First-principles data

Q: What does r²SCAN give for Y3Ni3Sb4 (space group I-43d)?
A: The cell volume per atom is 21.2 Å^3/atom.

Task: estimate the r²SCAN result for Ti5CoAs2 (space group I4/mcm).
Answer: site-resolved magnetic moment (Co) 0.68 μ_B

Q: What does HSE give for Tl2Fe(SeO3)2 (space group C2/m)?
A: The largest absolute integrated magnetization in any Fe atomic sphere is 3.53 μ_B.

Task: estimate the r²SCAN result for ordered Mn2Ga0.5Al0.5 (space group P-1).
Answer: elastic stiffness constant C11 204 GPa, elastic stiffness constant C12 51.0 GPa, elastic stiffness constant C13 12.6 GPa, elastic stiffness constant C22 149 GPa, elastic stiffness constant C23 48.3 GPa and elastic stiffness constant C33 187 GPa

Q: What does r²SCAN give for TlSc2F7 (space group Cmmm)?
A: The n(Tl 6s) per atom summed over filled states is 1.9, the centroid of the occupied Tl 6s PDOS (E_VBM = 0) is -1.32 eV, the n(Tl 6p) per atom summed over filled states is 0.3, the centroid of the occupied Tl 6p PDOS (E_VBM = 0) is -3.25 eV, the n(Sc 3d) per atom summed over filled states is 1.0 and the centroid of the occupied Sc 3d PDOS (E_VBM = 0) is -3.81 eV.

Q: What does r²SCAN give for CaRuIrAs2 (space group I-4m2)?
A: The dNN(Ir–As) is 2.43 Å, the dNN(Ru–As) is 2.43 Å and the dNN(Ca–As) is 3.26 Å.

Task: estimate the r²SCAN result for Nb2Ru5SiB2 (space group P4/mbm).
Answer: calculated VBM–CBM gap 0.00 eV

Task: estimate the r²SCAN result for MgCu4Ga (space group F-43m).
Answer: DOS(EF) 0.44 per eV per atom

Task: estimate the r²SCAN+U+rVV10 result for Ag2CuCl6 (space group P2_1/c).
Answer: zz component of the Ag electric-field-gradient tensor in its principal axis system -2.40 ×10²¹ V/m², (Vxx − Vyy)/Vzz at the Ag site 0.72, zz component of the Cu electric-field-gradient tensor in its principal axis system -12.9 ×10²¹ V/m², (Vxx − Vyy)/Vzz at the Cu site 0.03, magnitude of CQ(Cu) 68.5 MHz and highest Cu NQR frequency 34.2 MHz

Task: estimate the r²SCAN result for RbLiCmO3 (space group Cmcm).
Answer: average Bader charge of Rb 0.84 e, average Bader charge of Li 0.87 e, mean net atomic charge of curium from Bader analysis 2.19 e and average Bader charge of O -1.30 e

Task: estimate the r²SCAN+rVV10 result for pharmacolite (CaHAsO4·2H2O).
Answer: n(H 1s) per atom summed over filled states 0.4, centroid of the occupied H 1s PDOS (E_VBM = 0) -6.17 eV, n(As 4s) per atom summed over filled states 0.5, centroid of the occupied As 4s PDOS (E_VBM = 0) -7.97 eV, n(As 4p) per atom summed over filled states 1.2 and centroid of the occupied As 4p PDOS (E_VBM = 0) -4.09 eV

Task: estimate the r²SCAN result for La2Pd3PtSn4 (space group P-4m2).
Answer: imaginary part of the interband dielectric function at 0.5 eV 57, imaginary part of the interband dielectric function at 0.75 eV 33, imaginary part of the interband dielectric function at 1 eV 22, imaginary part of the interband dielectric function at 1.25 eV 18, imaginary part of the interband dielectric function at 1.5 eV 16 and imaginary part of the interband dielectric function at 2 eV 13